amorphous Si44H38B18 at 1.761 g/cm³ by r²SCAN+rVV10 (remark: a learned potential made the glass; the alloy has partly unmixed; this method failed its lab check; its conductivities tend to be low) -> κ$_{AF}$(300 K) 0.449 W/m·K, thermal diffusivity κ/(ρc) at 300 K 0.265 mm²/s
Si$_{27}$C$_{55}$N$_{11}$H$_7$ glass (ρ = 2.098 g/cm³) by r²SCAN+rVV10 (remark: a learned potential made the glass; this method failed its lab check; its conductivities tend to be low) -> κ$_{AF}$(300 K) 0.937 W/m·K, thermal diffusivity κ/(ρc) at 300 K 0.557 mm²/s
Ge$_{15}$P$_{15}$Se$_{35}$Te$_{35}$ glass by r²SCAN+rVV10 (remark: a learned potential made the glass; this method failed its lab check; its conductivities tend to be low) -> κ$_{AF}$(300 K) 0.123 W/m·K, thermal diffusivity κ/(ρc) at 300 K 0.100 mm²/s
amorphous Al53Zr47 oxide by r²SCAN+rVV10 (remark: a learned potential made the glass; this method failed its lab check; its conductivities tend to be low) -> κ$_{AF}$(300 K) 1.17 W/m·K, thermal diffusivity κ/(ρc) at 300 K 0.455 mm²/s
amorphous Zr57Al27Y16 oxynitride with 10% N by r²SCAN+rVV10 (remark: a learned potential made the glass; this method failed its lab check; its conductivities tend to be low) -> κ$_{AF}$(300 K) 1.03 W/m·K, thermal diffusivity κ/(ρc) at 300 K 0.412 mm²/s
71HfO$_2$-23.2La$_2$O$_3$-5.8Ta$_2$O$_5$ glass (mol%) by r²SCAN+rVV10 (remark: a learned potential made the glass; this method failed its lab check; its conductivities tend to be low) -> κ$_{AF}$(300 K) 0.757 W/m·K, thermal diffusivity κ/(ρc) at 300 K 0.323 mm²/s
Al$_{0.79}$Hf$_{0.21}$O$_{0.705}$N$_{0.6}$ glass by r²SCAN+rVV10 (remark: a learned potential made the glass; this method failed its lab check; its conductivities tend to be low) -> κ$_{AF}$(300 K) 1.05 W/m·K, thermal diffusivity κ/(ρc) at 300 K 0.438 mm²/s
C$_{67}$H$_{33}$ glass (ρ = 2.518 g/cm³) by r²SCAN+rVV10 (remark: a learned potential made the glass; the glass is under strong stress; this method failed its lab check; its conductivities tend to be low) -> κ$_{AF}$(300 K) 1.65 W/m·K, thermal diffusivity κ/(ρc) at 300 K 0.847 mm²/s
amorphous La57Hf43 oxide by r²SCAN+rVV10 (remark: a learned potential made the glass; this method failed its lab check; its conductivities tend to be low) -> κ$_{AF}$(300 K) 0.752 W/m·K, thermal diffusivity κ/(ρc) at 300 K 0.333 mm²/s
Ge$_{34}$Sb$_{13}$Se$_{30}$Te$_{23}$ glass by r²SCAN+rVV10 (remark: a learned potential made the glass; this method failed its lab check; its conductivities tend to be low) -> κ$_{AF}$(300 K) 0.157 W/m·K, thermal diffusivity κ/(ρc) at 300 K 0.118 mm²/s
Sb$_{27}$Sn$_8$Se$_{65}$ glass by r²SCAN+rVV10 (remark: a learned potential made the glass; this method failed its lab check; its conductivities tend to be low) -> κ$_{AF}$(300 K) 0.172 W/m·K, thermal diffusivity κ/(ρc) at 300 K 0.130 mm²/s
Ge$_{35}$Sn$_{12}$S$_{53}$ glass by r²SCAN+rVV10 (remark: a learned potential made the glass; this method failed its lab check; its conductivities tend to be low) -> κ$_{AF}$(300 K) 0.229 W/m·K, thermal diffusivity κ/(ρc) at 300 K 0.149 mm²/s